manganese selenate [No. 63] by PBEsol → net moment 0.83 μB/atom
TaInCr₂O₆ [No. 146] by PBEsol+SOC → net moment 0.20 μB/atom
LaFeO3 [Pm-3m] by AM05 → net moment 0.54 μB/atom; vs observed: LaFeO3 (orthorhombic perovskite, Pnma): saturation moment per atom 0.0088 μB (single crystal, in a saturating field, weak ferromagnetic moment of canted antiferromagnet, bulk)
InFeY [No. 12], P = 2 GPa by HSE06 (remark: doubtful: it relaxed to a cell whose proportions differ from the given one's by over 8%) → net moment 0.89 μB/atom
Cu₂Fe₃Pt₃ [No. 65], at the lattice parameters of Ni₃Fe₃Cu₂ by r²SCAN → net moment 1.27 μB/atom
Sr3Ru2O7 [I4/mmm], -2.4% biaxial strain in the (001) plane by r²SCAN → net moment 0.33 μB/atom
ZrFeMnGe₂ [No. 119], (110) biaxial strain, ε = +2% by r²SCAN → net moment 1.05 μB/atom
Mn3Ag2 [I4/mmm] by PBEsol (remark: doubtful) → net moment 0.94 μB/atom
vanadium monotelluride [No. 63], +2% equibiaxial strain in (001), other strain components zero by PBEsol → net moment 0.00 μB/atom
VPtHfS₆ [No. 149], at the lattice parameters of HfZrVS₆ by sX-LDA → net moment 0.17 μB/atom
NiCoAl2 [P4/mmm] by LDA+SOC → net moment 0.04 μB/atom
elpasolite CrKCs₂F₆ by r2SCAN+rVV10 → net moment 0.30 μB/atom
Pt₅Co₆Ir [No. 65] by HSE12 → net moment 1.36 μB/atom
Co₂ZrY [No. 123] by HSE06 (remark: doubtful) → net moment 0.34 μB/atom
GaCe [No. 63] by PBEsol+D3(BJ) → net moment 0.41 μB/atom
Ni2In-type MnFeGe [P63/mmc], +3% uniaxial strain along [1-100] by r²SCAN → net moment 1.77 μB/atom